DFT results

r2SCAN run on S substituting for Ti at the (011) twin boundary in C54 TiSi2, most stable site, one solute atom per 1.13 nm², with a the shortest axis and c the longest finished: shortest S-Si distance from the solute = 2.26 Å, shortest S-Ti distance from the solute = 2.67 Å, Bader charge of the S solute = -1.18 e, Voronoi volume of the S solute = 16.3 Å³
r2SCAN run on S substituting for Mo at the (211) twin boundary in C11b MoSi2, most stable site, one solute atom per 0.85 nm² finished: shortest S-Si distance from the solute = 2.21 Å, shortest S-Mo distance from the solute = 2.49 Å, Bader charge of the S solute = -1.30 e, Voronoi volume of the S solute = 15.9 Å³
r2SCAN run on S replacing W at the (103)[010] STGB in C11b WSi2, most favorable segregation site, 1 solute per 1.00 nm² finished: shortest S-Si distance from the solute = 2.20 Å, shortest S-W distance from the solute = 2.55 Å, Bader charge of the S solute = -1.53 e, Voronoi volume of the S solute = 14.1 Å³
r2SCAN run on S substituting for Si at the metastable form of the coincidence interface of Si-terminated NiSi2(111) with O-terminated α-quartz SiO2(0001), most favorable segregation site, 1 solute per 0.88 nm², supercell with 7:4 surface cells, rotation angle 19.1°, in-plane strains in SiO2 of 2.4% and 2.4% (remark: an idealized interface, with no sites tried inside the SiO2; the partner has distorted; the clean interface may be only metastable; the two sides sheared, so it depends on the coverage) finished: shortest S-Si distance from the solute = 2.13 Å, shortest S-O distance from the solute = 2.89 Å, Bader charge of the S solute = -1.36 e, Voronoi volume of the S solute = 20.1 Å³
r2SCAN run on S substituting for Al at the coincidence interface of RuAl(110) with Si-terminated 3C-SiC(111), most favorable segregation site, 1 solute per 1.64 nm², supercell with 13:20 surface cells, rotation angle 16.1°, in-plane strains in SiC of 0.8% and -1.3% (remark: an idealized interface, with no sites tried inside the SiC; the host has moments that may be an artifact) finished: shortest S-Si distance from the solute = 2.29 Å, shortest S-Ru distance from the solute = 2.41 Å, shortest S-Al distance from the solute = 2.93 Å, Bader charge of the S solute = -0.96 e, Hirshfeld magnetic moment of the S solute = 0.00 μB, Voronoi volume of the S solute = 13.7 Å³